Simulation summary

Within PBEsol, Ba1 Cu1 F6 in R-3m is found to have an energy of formation of -2.16 eV/atom. Within r2SCAN+D3(BJ)-ATM, Ge2 H6 O2 S1 in Cmcm is found to have an energy of formation of -0.18 eV/atom. Hf2 Mo1 Pb1 in P4/mmm was studied in r2SCAN, where its energy of formation equals -0.14 eV/atom. Within mBEEF, C10H6In2F4N4 in C2/m (remark: doubtful: it includes the strain energy of another functional's geometry) is found to have an energy of formation of -0.31 eV/atom.